Simulation summary

We ran GGA-PBEsol on orthorhombic ScIrAl2 (001) in Cmcm (film 14.0 angstroms in thickness) and found that its electronic density of states near the Fermi level (within about 0.2 eV) is 0.544 states/eV per atom.
We ran r2SCAN+rVV10+SOC on the (001) surface of Ta2WC3 in I4/mmm (13.2 Å film) and found that its electronic density of states near the Fermi level (within about 0.2 eV) is 0.385 states/eV per atom.